Calculated properties

T2-MgAl$_{2}$C$_{2}$ (10-11) surface (P-3m1), 5.2 Å film by r2SCAN => electron affinity χ 2.1 eV